Calculated properties

According to GGA-PBE, tetragonal CuZr2 (space group No. 139) has a magnetization M of 0.00 Bohr magnetons per atom.

According to PBE+U, monoclinic V5MnO6 (space group No. 12) (remark: the magnetic order is undecided) has a magnetization M of 0.00 Bohr magnetons per atom.

At the r²SCANh level, CuCrO(PO4) (space group C2/c) shows a magnetization M of 0.25 Bohr magnetons per atom.

According to r²SCAN+rVV10, BiMgO2Br (space group Amm2) has a magnetization M of 0.00 Bohr magnetons per atom.

At the GGA-PBE level, trigonal Al2MoTi3 (space group No. 164) shows a magnetization M of 0.00 Bohr magnetons per atom.

According to HSE06+D3, orthorhombic AuLiS (space group No. 70) has a magnetization M of 0.00 Bohr magnetons per atom.

According to r²SCAN, hexagonal PdFe3 (space group No. 194) has a magnetization M of 2.33 Bohr magnetons per atom.

At the r²SCAN level, trigonal ThAc2SrO6 (space group No. 164) shows a magnetization M of 0.00 Bohr magnetons per atom.

According to r²SCAN, orthorhombic Zn2PtY (space group No. 62) has a magnetization M of 0.00 Bohr magnetons per atom.

At the r²SCAN level, tetragonal VRuAsO6 (space group No. 102) shows a magnetization M of 0.00 Bohr magnetons per atom.

According to r²SCAN, orthorhombic La2LiHO3 (space group No. 71) has a magnetization M of 0.00 Bohr magnetons per atom.

According to GGA-PBE, hexagonal GaNiZr (space group No. 189) has a magnetization M of 0.00 Bohr magnetons per atom.

According to r²SCAN+rVV10, orthorhombic BaTlI3 (space group No. 63) has a magnetization M of 0.00 Bohr magnetons per atom.

According to r²SCAN+rVV10, stannite SnZnAg2Te4 has a magnetization M of 0.00 Bohr magnetons per atom.

According to r²SCAN, MnCuAl5 (space group Cmc21) (remark: the magnetic order is undecided) has a magnetization M of 0.24 Bohr magnetons per atom.

At the r²SCAN level, Rh2Pt6B (space group Fm-3m) shows a magnetization M of 0.29 Bohr magnetons per atom.